Simulation summary

compound  space group  system  functional  result  measured
orthorhombic Ti3VC4  Cmmm  -  PBEsol+DMFT at 600 K with a fixed double counting, paramagnetic  paramagnet's gap by DMFT 0.0 eV; mass enhancement by DMFT 1.12; electronic heat capacity coefficient γ by DMFT, per formula unit 6.4 mJ/(mol K²); largest instantaneous local moment along one axis by DMFT 1.71 μB; paramagnet's largest lasting local moment along one axis by DMFT 0.14 μB  -
triclinic ZnMnN2  P1  double counting: following, bands: r2scan, kelvin: 600  r²SCAN+DMFT at 600 K, paramagnetic  paramagnet's gap by DMFT 0.0 eV; lasting local moment by DMFT 3.41 μB; instantaneous local moment by DMFT 3.66 μB  -
spinel LiNi2O4  -  double counting: following, bands: r2scan, kelvin: 600  r²SCAN+DMFT at 600 K, paramagnetic  paramagnet's gap by DMFT 0.0 eV; paramagnet's largest lasting local moment along one axis by DMFT 0.45 μB; largest instantaneous local moment along one axis by DMFT 1.24 μB  -
tetragonal Ni2Pd3Ag  P4/mmm  double counting: fixed, kelvin: 600  PBEsol+DMFT at 600 K with a fixed double counting, paramagnetic  paramagnet's gap by DMFT 0.0 eV; mass enhancement by DMFT 2.20; electronic heat capacity coefficient γ by DMFT, per formula unit 66.9 mJ/(mol K²); paramagnet's largest lasting local moment along one axis by DMFT 0.70 μB; largest instantaneous local moment along one axis by DMFT 1.07 μB  -
V3PdAu2  C2/m  double counting: fixed, bands: pbesol, kelvin: 600  PBEsol+DMFT at 600 K with a fixed double counting, paramagnetic  paramagnet's gap by DMFT 0.0 eV; mass enhancement by DMFT 1.73; electronic heat capacity coefficient γ by DMFT, per formula unit 39.8 mJ/(mol K²); paramagnet's largest lasting local moment along one axis by DMFT 0.78 μB; largest instantaneous local moment along one axis by DMFT 2.10 μB  -
cubic Mg2Co  Fm-3m  j: 0.44, double counting: fixed, bands: pbesol, kelvin: 600  PBEsol+DMFT at 600 K with J = 0.44 eV and a fixed double counting, paramagnetic  paramagnet's gap by DMFT 0.0 eV; mass enhancement by DMFT 2.29; electronic heat capacity coefficient γ by DMFT, per formula unit 19.4 mJ/(mol K²); paramagnet's largest lasting local moment along one axis by DMFT 0.63 μB; largest instantaneous local moment along one axis by DMFT 1.24 μB  -
beta-CoSn3  -  -  r²SCAN+DMFT at 600 K with a fixed double counting, paramagnetic  paramagnet's gap by DMFT 0.0 eV; mass enhancement by DMFT 1.30; electronic heat capacity coefficient γ by DMFT, per formula unit 5.4 mJ/(mol K²); largest instantaneous local moment along one axis by DMFT 1.38 μB; paramagnet's largest lasting local moment along one axis by DMFT 0.20 μB  CoSn3 (phase not stated): band gap 0 eV (metallic, no gap)
cubic NaFePd6  Fm-3m  double counting: fixed, bands: r2scan, kelvin: 600  r²SCAN+DMFT at 600 K with a fixed double counting, paramagnetic  paramagnet's gap by DMFT 0.0 eV; paramagnet's largest lasting local moment along one axis by DMFT 3.01 μB; largest instantaneous local moment along one axis by DMFT 3.13 μB  -